Calculated properties

At the r2SCAN level, Lu₂(CN₂)₃ (P6₃22) shows a mass per unit volume of 4.69 g/cm^3, an energy above the convex hull of competing phases of -155 meV/atom and a cohesive energy of 6.39 eV atom⁻¹. According to r2SCAN, Hf₇Ta₂C₆Te₃ (P6₃/mcm) has a mass per unit volume of 12.39 g/cm^3, an energy above the convex hull of competing phases of 131 meV/atom, a cohesive energy of 7.13 eV atom⁻¹ and an electronic DOS g(E_F) of 0.25 per eV per atom. At the r2SCAN level, NdAlO₃ (I4/mcm) shows a mass per unit volume of 6.88 g/cm^3 and an energy above the convex hull of competing phases of -71 meV/atom. Measurements on NdAlO3 (R-3c) find a density of 7030 kg/m³. At the r²SCAN+rVV10 level, BaTa24Re10Ge4 (P4/mmm) shows a mass per unit volume of 15.79 g/cm^3, an energy above the convex hull of competing phases of 91 meV/atom, a cohesive energy of 8.01 eV atom⁻¹ and an electronic DOS g(E_F) of 0.39 per eV per atom. At the r2SCAN level, Cs₂Ba₃Mo₃Re₂O₂₀ (I4₁/a) shows a mass per unit volume of 5.02 g/cm^3, an energy above the convex hull of competing phases of 18 meV/atom and a cohesive energy of 5.67 eV atom⁻¹. At the r²SCAN+D4 level, bismuthinite (Bi₂S₃) shows a mass per unit volume of 6.75 g/cm^3 and an energy above the convex hull of competing phases of -83 meV/atom. Experiment gives it a density of 6.8081 g/cm³ (bismuthinite, stibnite type, 299 K, X-ray diffraction). At the r²SCAN+rVV10 level, Zn₂Sb(BO₃)₃ (C2/c) shows a mass per unit volume of 5.05 g/cm^3, an energy above the convex hull of competing phases of 39 meV/atom and a cohesive energy of 5.47 eV atom⁻¹. According to r2SCAN, AgCuO2 (P63/mmc) (no spin) has a mass per unit volume of 7.19 g/cm^3, a cohesive energy of 3.53 eV atom⁻¹ and an electronic DOS g(E_F) of 0.819 per eV per atom. According to r2SCAN, Ni5GeTe2 (I4/mmm) has a mass per unit volume of 7.80 g/cm^3, an energy above the convex hull of competing phases of 144 meV/atom, a cohesive energy of 4.05 eV atom⁻¹ and an electronic DOS g(E_F) of 0.56 per eV per atom. According to r2SCAN, MgScZr₃N₅ (Cmmm) has a mass per unit volume of 5.87 g/cm^3, an energy above the convex hull of competing phases of 37 meV/atom, a cohesive energy of 6.53 eV atom⁻¹ and an electronic DOS g(E_F) of 0.17 per eV per atom. At the r2SCAN level, Na₂Sc₂₄Sb₆N₂₁ (P-31m) shows a mass per unit volume of 4.76 g/cm^3, an energy above the convex hull of competing phases of 50 meV/atom, a cohesive energy of 5.89 eV atom⁻¹ and an electronic DOS g(E_F) of 0.16 per eV per atom. At the r2SCAN level, BaSc₈As₄Se₆ (Cmcm) shows a mass per unit volume of 4.96 g/cm^3, an energy above the convex hull of competing phases of 17 meV/atom, a cohesive energy of 5.06 eV atom⁻¹ and an electronic DOS g(E_F) of 0.19 per eV per atom. According to r2SCAN, Nb₃Sn₂C₂ (R-3m) has a mass per unit volume of 8.20 g/cm^3, an energy above the convex hull of competing phases of 92 meV/atom, a cohesive energy of 6.26 eV atom⁻¹ and an electronic DOS g(E_F) of 0.51 per eV per atom. At the r²SCAN+rVV10 level, (CO2)3(BCl3) (R3) shows a mass per unit volume of 1.71 g/cm^3, an energy above the convex hull of competing phases of 29 meV/atom and a cohesive energy of 5.17 eV atom⁻¹. According to r2SCAN, ScMgSbTe (P4/mmm) has a mass per unit volume of 5.09 g/cm^3, an energy above the convex hull of competing phases of 94 meV/atom, a cohesive energy of 3.64 eV atom⁻¹ and an electronic DOS g(E_F) of 0.03 per eV per atom. At the r²SCAN+D4 level, Ra5Hg3Sb (Cmmm) shows a mass per unit volume of 8.06 g/cm^3, an energy above the convex hull of competing phases of 54 meV/atom and an electronic DOS g(E_F) of 0.59 per eV per atom. At the r²SCAN+rVV10 level, ordered Cd₀.₂₅Zn₀.₇₅Te (I-42m) shows a mass per unit volume of 5.73 g/cm^3, an energy above the convex hull of competing phases of 6 meV/atom and a cohesive energy of 2.55 eV atom⁻¹. According to r²SCANh, AgBiCu₂₃As₇S₃₂ (Cm) has a mass per unit volume of 4.67 g/cm^3 and an energy above the convex hull of competing phases of 17 meV/atom. According to r2SCAN, Y₃AsS₃ (I4₁32) has a mass per unit volume of 4.02 g/cm^3, an energy above the convex hull of competing phases of 19 meV/atom and a cohesive energy of 5.66 eV atom⁻¹. At the r2SCAN level, Sc2HfN (P3m1) shows a mass per unit volume of 6.74 g/cm^3, a cohesive energy of 5.89 eV atom⁻¹ and an electronic DOS g(E_F) of 0.431 per eV per atom. According to r²SCAN+rVV10, CaInSn2N2 (P-3m1) has a mass per unit volume of 6.30 g/cm^3, an energy above the convex hull of competing phases of 131 meV/atom, a cohesive energy of 3.93 eV atom⁻¹ and an electronic DOS g(E_F) of 0.12 per eV per atom. At the r2SCAN level, NbZn2Al (P4/mmm) shows a mass per unit volume of 6.92 g/cm^3, an energy above the convex hull of competing phases of -27 meV/atom, a cohesive energy of 3.57 eV atom⁻¹ and an electronic DOS g(E_F) of 0.21 per eV per atom. According to r²SCAN+rVV10, AgCuZnSnTe₄ (I-4) has a mass per unit volume of 6.00 g/cm^3, an energy above the convex hull of competing phases of 25 meV/atom, a cohesive energy of 3.02 eV atom⁻¹ and an electronic DOS g(E_F) of 0.03 per eV per atom. At the r2SCAN level, LiSbO₃ (R3c) shows a mass per unit volume of 5.74 g/cm^3 and a cohesive energy of 4.36 eV atom⁻¹. At the r2SCAN level, Ti₂AgN (P-3m1) shows a mass per unit volume of 6.63 g/cm^3, an energy above the convex hull of competing phases of 61 meV/atom, a cohesive energy of 5.29 eV atom⁻¹ and an electronic DOS g(E_F) of 0.76 per eV per atom. According to r2SCAN, Ni₂RuSi₃ (Pmm2) has a mass per unit volume of 7.15 g/cm^3, a cohesive energy of 5.37 eV atom⁻¹ and an electronic DOS g(E_F) of 0.179 per eV per atom. According to PBEsol, CuGa (P-6m2) has a mass per unit volume of 8.25 g/cm^3, an energy above the convex hull of competing phases of 86 meV/atom and an electronic DOS g(E_F) of 0.24 per eV per atom. At the r²SCAN+rVV10 level, Pb₁₃Bi₁₀Te₁₅ (R3m) shows a mass per unit volume of 8.54 g/cm^3, an energy above the convex hull of competing phases of 39 meV/atom, a cohesive energy of 3.04 eV atom⁻¹ and an electronic DOS g(E_F) of 0.25 per eV per atom. According to r2SCAN, ScHf₂ZrC₂N₂ (R3m) has a mass per unit volume of 9.32 g/cm^3, an energy above the convex hull of competing phases of 2 meV/atom, a cohesive energy of 7.54 eV atom⁻¹ and an electronic DOS g(E_F) of 0.13 per eV per atom. According to r2SCAN, LiMgOF (P4/mmm) has a mass per unit volume of 3.13 g/cm^3, an energy above the convex hull of competing phases of 59 meV/atom and a cohesive energy of 4.77 eV atom⁻¹. According to r2SCAN, FeGe₁₆Si₆O₄₄(PO₄) (P1) has a mass per unit volume of 3.78 g/cm^3, an energy above the convex hull of competing phases of 61 meV/atom and a cohesive energy of 5.34 eV atom⁻¹. According to r2SCAN, NdErB₂N₄ (R32) has a mass per unit volume of 7.00 g/cm^3.